Calculations on Mn2O3 (R-3, #148) with r²SCAN yield a spin-phonon shift at the Brillouin zone centre of 58 cm^-1 and a lowest zone-center optical mode frequency found in either magnetic configuration of 161 cm^-1.